Simulation summary

compound; space group; case; method; remark; γ_surf [J/m^2]
(100) orthorhombic La2Cu2O5 surface; Pbam; d_slab = 5.4 Å; vdW-DF3-opt1; doubtful: it includes the strain energy of another functional's geometry; 1.72